{"compound": "Ru3Co3Ni2", "space_group": "#71", "method": "DFT (PBEsol)", "minimum optical phonon frequency ω_min at the Γ point (imaginary modes negative) [cm⁻¹]": 147.5}
{"compound": "InSbF6", "space_group": "#148", "method": "DFT (PBEsol)", "minimum optical phonon frequency ω_min at the Γ point (imaginary modes negative) [cm⁻¹]": 17.14}
{"compound": "Ta6WSi", "space_group": "Pm-3", "method": "HSEsol", "minimum optical phonon frequency ω_min at the Γ point (imaginary modes negative) [cm⁻¹]": 98.26}
{"compound": "Sc3ZnO", "space_group": "#63", "method": "MACE-MPA-0 (machine-learned potential)", "minimum optical phonon frequency ω_min at the Γ point (imaginary modes negative) [cm⁻¹]": 98.42}
{"compound": "ZrV2S4", "space_group": "Cm", "method": "MACE-MPA-0 (machine-learned potential)", "minimum optical phonon frequency ω_min at the Γ point (imaginary modes negative) [cm⁻¹]": 112.1}
{"compound": "C15 CaPt2", "method": "BLYP", "minimum optical phonon frequency ω_min at the Γ point (imaginary modes negative) [cm⁻¹]": 63.92}
{"compound": "Co2AgSi4", "space_group": "#166", "method": "PET-OMat-S (machine-learned potential)", "minimum optical phonon frequency ω_min at the Γ point (imaginary modes negative) [cm⁻¹]": 59.04}
{"compound": "V7Cu", "space_group": "#139", "method": "PET-OMAD-S (machine-learned potential)", "minimum optical phonon frequency ω_min at the Γ point (imaginary modes negative) [cm⁻¹]": 127.7}
{"compound": "Mo6C5", "space_group": "#12", "method": "SevenNet-l3i5 (machine-learned potential)", "minimum optical phonon frequency ω_min at the Γ point (imaginary modes negative) [cm⁻¹]": 75.01}
{"compound": "Li3MoO3Cl3", "space_group": "R3", "method": "PET-OMAD-S (machine-learned potential)", "minimum optical phonon frequency ω_min at the Γ point (imaginary modes negative) [cm⁻¹]": 62.20}
{"compound": "Ru3Ge", "space_group": "#194", "method": "DFT-LDA", "minimum optical phonon frequency ω_min at the Γ point (imaginary modes negative) [cm⁻¹]": -116.7}
{"compound": "NbZrTi2O8", "space_group": "#89", "method": "SevenNet-l3i5 (machine-learned potential)", "minimum optical phonon frequency ω_min at the Γ point (imaginary modes negative) [cm⁻¹]": -68.44}
{"compound": "Ge4SnSe2Te3", "space_group": "#160", "method": "PET-OMAD-S (machine-learned potential)", "minimum optical phonon frequency ω_min at the Γ point (imaginary modes negative) [cm⁻¹]": 18.86}
{"compound": "RhCd3Cu4", "space_group": "#139", "method": "MACE-MPA-0 (machine-learned potential)", "minimum optical phonon frequency ω_min at the Γ point (imaginary modes negative) [cm⁻¹]": 66.95}
{"compound": "LaMnTiSn2", "space_group": "#119", "method": "DFT-LDA", "remark": "doubtful", "minimum optical phonon frequency ω_min at the Γ point (imaginary modes negative) [cm⁻¹]": 44.30}
{"compound": "Sr2IrCoSi2", "space_group": "#115", "method": "DFT (PBEsol)", "minimum optical phonon frequency ω_min at the Γ point (imaginary modes negative) [cm⁻¹]": 97.15}
{"compound": "PbZrN2", "space_group": "#166", "method": "HISS", "minimum optical phonon frequency ω_min at the Γ point (imaginary modes negative) [cm⁻¹]": -138.1}
{"compound": "NbMo", "space_group": "#221", "system": "-3% uniaxial strain along [110]", "method": "optB88-vdW", "minimum optical phonon frequency ω_min at the Γ point (imaginary modes negative) [cm⁻¹]": 241.2}
{"compound": "C18H14O2Te2", "space_group": "P-1", "method": "rVV10", "minimum optical phonon frequency ω_min at the Γ point (imaginary modes negative) [cm⁻¹]": 31.87}
{"compound": "Fe3GaAl2", "space_group": "#123", "method": "DFT-LDA", "minimum optical phonon frequency ω_min at the Γ point (imaginary modes negative) [cm⁻¹]": 162.9}
{"compound": "VNi3", "space_group": "#194", "method": "DFT-LDA", "minimum optical phonon frequency ω_min at the Γ point (imaginary modes negative) [cm⁻¹]": 152.5}
{"compound": "La6LuGaO", "space_group": "F-43m", "method": "SevenNet-0 (machine-learned potential)", "minimum optical phonon frequency ω_min at the Γ point (imaginary modes negative) [cm⁻¹]": -45.07}
{"compound": "Li2InGaTe4", "space_group": "#121", "method": "PET-OMat-S (machine-learned potential)", "minimum optical phonon frequency ω_min at the Γ point (imaginary modes negative) [cm⁻¹]": 48.06}
{"compound": "Au2SiSe3", "space_group": "#9", "method": "DFT (PBEsol)", "minimum optical phonon frequency ω_min at the Γ point (imaginary modes negative) [cm⁻¹]": 21.54}
{"compound": "Sc5C3N", "space_group": "#186", "method": "PET-MAD-S 1.6+D3(BJ) (machine-learned potential)", "minimum optical phonon frequency ω_min at the Γ point (imaginary modes negative) [cm⁻¹]": 62.19}
{"compound": "TaNbMo2", "space_group": "#47", "system": "-1% biaxial strain in the (010) plane", "method": "DFT (PBEsol)", "minimum optical phonon frequency ω_min at the Γ point (imaginary modes negative) [cm⁻¹]": 163.9}
{"compound": "TiAu2In", "space_group": "P4/mmm", "method": "DFT (PBEsol)", "minimum optical phonon frequency ω_min at the Γ point (imaginary modes negative) [cm⁻¹]": 62.77}
{"compound": "Ba2AgTl4Al3", "space_group": "#115", "method": "PET-OMat-S (machine-learned potential)", "minimum optical phonon frequency ω_min at the Γ point (imaginary modes negative) [cm⁻¹]": 14.70}
{"compound": "Hf3PdSi3", "space_group": "#12", "method": "MACE-MPA-0 (machine-learned potential)", "minimum optical phonon frequency ω_min at the Γ point (imaginary modes negative) [cm⁻¹]": 65.34}
{"compound": "C24H10F24N10Ir2", "space_group": "P-1", "method": "r²SCAN+rVV10", "minimum optical phonon frequency ω_min at the Γ point (imaginary modes negative) [cm⁻¹]": 26.28}
{"compound": "Ti3VCo4", "space_group": "#123", "method": "MACE-MPA-0 (machine-learned potential)", "minimum optical phonon frequency ω_min at the Γ point (imaginary modes negative) [cm⁻¹]": 76.80}
{"compound": "Sn3Ge2SiN8", "space_group": "#160", "method": "PET-OMat-S (machine-learned potential)", "minimum optical phonon frequency ω_min at the Γ point (imaginary modes negative) [cm⁻¹]": 88.34}